crystal  system  functional  remark  result
amorphous Si3N4 with 4.3 F and 4.3 NH per nm²  etch step (*N)3SiF + HF(g) → (*N)2SiF2 + *NH (HF breaking the Si-N back bond), at the Si that starts bonded to F at 1.58, N at 1.73, N at 1.77 and N at 1.80 Å, whose 1.80 Å bond breaks, 1.16 nm² cell  r2SCAN+rVV10  its edge-sharing tetrahedra may be unusually reactive; one patch of a glass that a learned potential made; one site of one small amorphous model; the surface is metastable, as it has a lower form  change in the cell's outward dipole (with the products adsorbed, from the surface before the step) -0.03 e Å
(100) silicon with a 2×1 dimer reconstruction and every dimer atom singly F-terminated  etch step (*Si)2(*SiF)SnF + HF(g) → (*Si)2SnF2 + *SiHF (HF breaking the Sn-Si dimer bond; Sn in place of the reacting Si atom), 1.18 nm² slab model  r2SCAN+rVV10  -  change in the cell's outward dipole (at the transition state, from the surface before the step) 0.13 e Å; Hirshfeld charge of the reacting Sn atom (at the transition state) 0.41 e; Hirshfeld charge of the reacting Si atom (at the transition state) 0.14 e; Hirshfeld charge of the reacting F atom (at the transition state) -0.12 e; Hirshfeld charge of the reacting H atom (at the transition state) 0.07 e; change in the cell's outward dipole (with the products adsorbed, from the surface before the step) 0.01 e Å
(101) surface of α-cristobalite SiO$_{2}$ with a single-silanol density of 4.9 nm⁻²  etch step (*O)SiF3 + SF4(g) → *OSF3 + SiF4(g) (SF4 breaking the last Si-O back bond; once the site has reacted with 2 HF), 1.63 nm² slab model  r2SCAN+rVV10  -  change in the cell's outward dipole (after the step, with any gaseous product gone, from the surface before the step) -0.06 e Å
Ge(100)-(2×1), with one H on each dimer atom  etch step (*Ge)2(*GeH)GeF + HF(g) + NH3(g) → (*Ge)(*GeH)GeF2 + *GeH + NH3(g) (HF breaking the Ge-Ge back bond, with NH3 as the proton's relay), 1.28 nm² cell  r2SCAN+rVV10  the saddle covers only a later part of the step  change in the cell's outward dipole (at the transition state, from the surface before the step) 0.14 e Å; Hirshfeld charge of the reacting F atom (at the transition state) -0.24 e; Hirshfeld charge of the reacting N atom (at the transition state) -0.17 e
dimerized Si$_{0.5}$Ge$_{0.5}$(100)-(2×1) with all dimer atoms singly capped by hydrogen  etch step (*Ge)(*GeH)(*Si)SiF + HF(g) + H2O(g) → (*Ge)(*GeH)SiF2 + *SiH + H2O(g) (HF breaking the Si-Si back bond, with H2O as the proton's relay), silicon atom with starting bonds of 1.61 Å to fluorine, 2.36 Å to silicon and 2.40 and 2.46 Å to germanium, losing the 2.36 Å bond, 1.22 nm² simulation cell  r2SCAN+rVV10  one random arrangement of the alloy  change in the cell's outward dipole (after the step, with any gaseous product gone, from the surface before the step) -0.09 e Å
AlN(10$\bar{1}$0) surface with one terminal Al-F bond per top-layer Al and one terminal N-H bond per top-layer N  etch step *AlF + HCl(g) → *AlF-Cl + H (on 1 N) (HCl splitting its H-Cl bond), 0.93 nm² slab model  r2SCAN+rVV10  -  change in the cell's outward dipole (with the products adsorbed, from the surface before the step) 0.03 e Å
clean InP(110) surface  reaction GaCl(g) → GaCl* (adsorption of a growth species), lateral cell size 1.47 nm²  r2SCAN+rVV10  -  change in the cell's outward dipole (with the molecule adsorbed, from the slab before adsorption) 0.01 e Å